Crystal; Symmetry; Theory; Remark; Highest phonon wavenumber at q = 0 (without LO–TO splitting) [1/cm]
IrWO5; Amm2; SevenNet-l3i5 (machine-learned potential); without LO-TO splitting; 830
MgZn4S5; R3m; PET-OMat-S (machine-learned potential); without LO-TO splitting; 385
MgSn2Br6; P-31m; MACE-MPA-0 (machine-learned potential); without LO-TO splitting; 157
Cd2HgS2Se; P3m1; PET-OMat-S (machine-learned potential); without LO-TO splitting; 269
TiMo3N2; Imm2; PBEsol; without LO-TO splitting; 647
NbWO4; I-4m2; PET-OMAD-S (machine-learned potential); without LO-TO splitting; 601
CdHg2Zn3Se6; Cm; Stillinger-Weber (force field); without LO-TO splitting; 317
Fe2CoPd; P4/mmm; EAM (force field); without LO-TO splitting; 283
Fe4Ni; C2/m; PET-OMat-S (machine-learned potential); without LO-TO splitting; 292
LiFeN; P63mc; PET-OMat-S (machine-learned potential); without LO-TO splitting; 649
Zr3RhCu2; Cmmm; PET-OMAD-S (machine-learned potential); without LO-TO splitting; 198
InGaNAs; P3m1; PET-MAD-S 1.6 (machine-learned potential); without LO-TO splitting; 551
Ti2SiGe; C2/m; PBEsol; without LO-TO splitting; 360
InCu3O2; P2; MACE-MPA-0 (machine-learned potential); without LO-TO splitting; 620
V2RhCoGe2; Pmn21; SevenNet-l3i5 (machine-learned potential); "doubtful: it relaxed to a cell whose proportions differ from the given one's by over 8%; without LO-TO splitting"; 268
HfTi2N3; P-3m1; PET-OMat-S (machine-learned potential); without LO-TO splitting; 542
SnGeSeTe; R3m; PET-MAD-S 1.6 (machine-learned potential); "doubtful: it relaxed to a cell whose proportions differ from the given one's by over 8%; without LO-TO splitting"; 177
CoCu; P-6m2; PET-OMat-S (machine-learned potential); without LO-TO splitting; 262
FeCo6; R-3m; MACE-MPA-0 (machine-learned potential); without LO-TO splitting; 233
Ca3GaAl2Sb; Imm2; PBE; without LO-TO splitting; 378
BaCuRuAs2; I-4m2; MACE-MPA-0 (machine-learned potential); without LO-TO splitting; 189
Cd4ZnTe5; Imm2; MACE-MPA-0 (machine-learned potential); without LO-TO splitting; 163
PtNi3Al4; Cmmm; PET-OMat-S (machine-learned potential); without LO-TO splitting; 369
Al3N2P; Imm2; MACE-MPA-0+D3(BJ) (machine-learned potential); without LO-TO splitting; 623